Within HISS, a nearest-neighbor $\mathrm{S_{Si}}$–$\mathrm{Cl_{i}}$ pair in c-Si (μ$_{tot}$(q = +1) = 0 μB, μ$_{tot}$(q = 0) = 1 μB) (remark: it has rearranged away from the named sites; one vibration describes it poorly; from an extrapolated curve; such barriers missed their lab check, and real ones can be far lower) is found to have a classical barrier for electron capture at charge state +1 (configuration-coordinate diagram) of 0.02 eV and a Marcus barrier for electron capture in charge state +1 of 0.01 eV. CH$_3$OH on Si-terminated NbSi$_2$(10$\bar{1}$2) was studied in r²SCAN+rVV10//rev-vdW-DF2 (remark: the same calculation in rev-vdW-DF2 missed its lab check), where its chemisorption or physisorption energy (negative if bound) equals -0.69 eV and its ΔE$_{form}$ with CH$_4$, H$_2$O and H$_2$ gases as the energy reference equals 0.59 eV.